{"formula": "orthorhombic Cr₂Ti₂SrO₉", "sg": "#59", "xc": "PBE+U", "maximum site-projected spin moment [μ_B]": 2.130}
{"formula": "colquiriite-type CrSrLiF₆", "xc": "PBE+U", "maximum site-projected spin moment [μ_B]": 2.910}
{"formula": "monoclinic CuBaB₂O₅", "sg": "#5", "xc": "SCAN", "maximum site-projected spin moment [μ_B]": 0.685}
{"formula": "tetragonal cerium oxychloride", "sg": "#129", "xc": "HSE06", "maximum site-projected spin moment [μ_B]": 0.979}
{"formula": "rhombohedral Al₂Ni₉Gd", "sg": "#166", "xc": "PBE+U", "maximum site-projected spin moment [μ_B]": 6.910}
{"formula": "Li7Mn4CoO12", "sg": "C2", "xc": "PBE0", "remark": "not the ground state", "maximum site-projected spin moment [μ_B]": 3.696}
{"formula": "Rb2MnSnO3", "sg": "Pnma", "xc": "PBE+U", "maximum site-projected spin moment [μ_B]": 4.480}
{"formula": "hexagonal ZnCuO₂", "sg": "#187", "xc": "PBE+U", "remark": "doubtful", "maximum site-projected spin moment [μ_B]": 0.002}
{"formula": "trigonal BiMn₂Br", "sg": "#156", "case": "cell parameters taken from Mn₂BiCl", "xc": "PBE+U", "maximum site-projected spin moment [μ_B]": 4.499}
{"formula": "orthorhombic Ni₈GdAs₂P₃", "sg": "#59", "xc": "PBE+U", "maximum site-projected spin moment [μ_B]": 6.920}
{"formula": "monoclinic Mn₃Cu₉La₂As₇", "sg": "#6", "xc": "GGA-PBE", "maximum site-projected spin moment [μ_B]": 3.850}
{"formula": "FeLa2BiO6", "sg": "R-3", "case": "+0.8% uniaxial strain along [1-100]", "xc": "GGA-PBE", "maximum site-projected spin moment [μ_B]": 4.122}
{"formula": "V3PtB3", "sg": "Cmcm", "xc": "GGA-PBE", "maximum site-projected spin moment [μ_B]": 0.000}
{"formula": "MnZrO3", "sg": "R-3", "xc": "AM05", "maximum site-projected spin moment [μ_B]": 4.375}
{"formula": "cubic MnKH₃", "sg": "#221", "case": "cell parameters taken from RbMnH₃", "xc": "r²SCAN", "maximum site-projected spin moment [μ_B]": 4.301}
{"formula": "monoclinic Mn₂Cd₄Se₃Te₃", "sg": "#6", "case": "under biaxial strain of -3.6% in the (001) plane", "xc": "GGA-PBE", "maximum site-projected spin moment [μ_B]": 4.289, "strain energy per atom [meV per atom]": 19.07, "direction-averaged in-plane stress σ_ip (positive for tension) [GPa]": -2.711}